Computed values

| Crystal | Method | Total energy change from the initial state [eV] |
|---|---|---|
| Si: silicon with 1 F, 3 Si and 1 H added, in charge state +2, structure dc8a3d | r²SCAN | 0.08 |